First-principles data

TiGeMoO₆ (P1̄) was studied in r²SCAN+U, where its crystal density equals 5.57 g/cm³ and its E_compound − E_competing phases equals 26 meV per atom.
Ta2RhZn (C2/m) was studied in DFT-r2SCAN, where its volume per atom equals 15.7 Å³ per atom.
Cu3Mg2GaO8 (P4332) was studied in DFT-r2SCAN, where its bulk modulus B equals 175 GPa.
Zn₄YGe₂ (Cmc2₁) was studied in DFT-r2SCAN, where its formation energy per atom equals -0.30 eV atom⁻¹.
Within DFT-r2SCAN, LiAl₂SiB₆O₁₆H₃ (Cm) is found to have a calculated electronic band gap of 6.57 eV.
Experiment gives CoBiO3 (P4mm) an ordered moment of 3.24 μB (tetragonal, for Co). Within DFT-r2SCAN, tetragonal CoBiO₃ (P4mm) is found to have a maximum local moment m_max of 2.62 Bohr magnetons, a saturation magnetization of 0.00 T and an energy change from FM to the most stable non-FM ordering of -188 meV per magnetic atom.
Within r²SCAN+U, Y4Co3MnO14 (R-3m) is found to have a calculated electronic band gap of 0.90 eV.
Within r²SCAN+rVV10, Au₄YP₂F (P1) is found to have a formation energy per atom of -0.99 eV atom⁻¹.